Formula	Space group	Case	Functional	Remark	Highest stable charge [e]	Lowest stable charge [e]
diamond-cubic Ge	Fd-3m	Ga on Ge's site next to In on Ge's site	HSE06	shallow levels aren't counted	0	-2